First-principles data

dibismuth triselenide (Bi2Se3) (P-3m1, trigonal), 300 K by r2SCAN+rVV10 -> median speed (heat carriers along the best direction) 1.2 km/s, median lifetime (heat carriers along the best direction) 22 ps
RbLuS2O8 (P2/c, monoclinic), 300 K by r²SCAN -> median speed (heat carriers along the best direction) 1.8 km/s, median lifetime (heat carriers along the best direction) 4.7 ps
SrAl2Te2Se2 (Cccm), at 600 K by r2SCAN+rVV10 -> median speed (heat carriers along the worst direction) 1.7 km/s, median lifetime (heat carriers along the worst direction) 3.3 ps
Ce3AgGeS7 (P63), at 300 K by r²SCAN -> median speed (heat carriers along the best direction) 1.7 km/s, median lifetime (heat carriers along the best direction) 9.2 ps
TmCsSiS4 (P2_12_12_1, orthorhombic), 300 K by r2SCAN+rVV10 -> median speed (heat carriers along the worst direction) 1.3 km/s, median lifetime (heat carriers along the worst direction) 14 ps
RbEu2Br5 (I4/mcm), at 300 K by r2SCAN+rVV10 -> median speed (heat carriers along the worst direction) 0.94 km/s, median lifetime (heat carriers along the worst direction) 8.9 ps
C49 hafnium digermanide, 300 K by r²SCAN -> median speed (heat carriers along the best direction) 1.9 km/s, median lifetime (heat carriers along the best direction) 11 ps
Aurivillius-phase W2Bi2O9 (Pbcn, orthorhombic), 300 K by r²SCAN -> median speed (heat carriers along the worst direction) 2.0 km/s, median lifetime (heat carriers along the worst direction) 9.6 ps
thulium oxide iodide (TmOI) (P4/nmm, tetragonal), 600 K by r2SCAN+rVV10 -> median speed (heat carriers along the worst direction) 1.2 km/s, median lifetime (heat carriers along the worst direction) 22 ps
MnSrBaSe3 (Pnma, orthorhombic), 300 K by r2SCAN+rVV10 -> median speed (heat carriers along the worst direction) 1.2 km/s, median lifetime (heat carriers along the worst direction) 7.1 ps
T′-Pr2CuO4 (I4/mmm), at 300 K by r²SCAN -> median speed (heat carriers along the worst direction) 2.1 km/s, median lifetime (heat carriers along the worst direction) 7.2 ps
ordered GeTe0.5Se0.5 (R3m, rhombohedral), 300 K by r2SCAN+rVV10 -> median speed (heat carriers along the best direction) 1.3 km/s, median lifetime (heat carriers along the best direction) 8.7 ps
MoV3S8 (Cm, monoclinic), 600 K by r2SCAN+rVV10 -> median speed (heat carriers along the worst direction) 1.8 km/s, median lifetime (heat carriers along the worst direction) 27 ps
pseudo-hollandite Cr5RbSe8, 300 K by r²SCAN -> median speed (heat carriers along the best direction) 1.5 km/s, median lifetime (heat carriers along the best direction) 5.2 ps
AlNaK2As2 (Ibam, orthorhombic), 300 K by r2SCAN+rVV10 -> median speed (heat carriers along the worst direction) 1.4 km/s, median lifetime (heat carriers along the worst direction) 9.3 ps
HoAsSe (Pnma, orthorhombic), 300 K by r²SCAN -> median speed (heat carriers along the best direction) 1.6 km/s, median lifetime (heat carriers along the best direction) 9.6 ps
CrCuSrS3 (Cmcm, orthorhombic), 600 K by r²SCAN -> median speed (heat carriers along the best direction) 2.4 km/s, median lifetime (heat carriers along the best direction) 2.3 ps
CrO5Se (P-1, triclinic), 300 K by r²SCAN -> median speed (heat carriers along the worst direction) 1.9 km/s, median lifetime (heat carriers along the worst direction) 3.3 ps
RhSb3S8 (R-3m, rhombohedral), 600 K by r2SCAN+rVV10 -> median speed (heat carriers along the best direction) 2.2 km/s, median lifetime (heat carriers along the best direction) 5.4 ps
SnK2As2S6 (P-3, trigonal), 300 K by r2SCAN+rVV10 -> median speed (heat carriers along the worst direction) 1.4 km/s, median lifetime (heat carriers along the worst direction) 7.1 ps
La2NHTe (I-4m2, tetragonal), 600 K by r²SCAN -> median speed (heat carriers along the worst direction) 1.5 km/s, median lifetime (heat carriers along the worst direction) 7.3 ps
rhombohedral diantimony tritelluride (R-3m, rhombohedral), 300 K by r2SCAN+rVV10 -> median speed (heat carriers along the worst direction) 0.87 km/s, median lifetime (heat carriers along the worst direction) 34 ps
barium cuprate (BaCuO2) (Cmcm, orthorhombic), 600 K by r²SCAN -> median speed (heat carriers along the worst direction) 2.0 km/s, median lifetime (heat carriers along the worst direction) 2.5 ps
Ca3AlAs3 (Pnma), at 300 K by r²SCAN -> median speed (heat carriers along the best direction) 1.8 km/s, median lifetime (heat carriers along the best direction) 6.0 ps